Calculated properties

| formula | space group | method | remark | formation energy referenced to the R-3m phases of As2Sb2Te3 and As2Sb2Se3 [meV per atom] |
|---|---|---|---|---|
| As4Sb4TeSe5 | P2/m | mBEEF | doubtful: it includes the strain energy of another functional's geometry | 14.95 |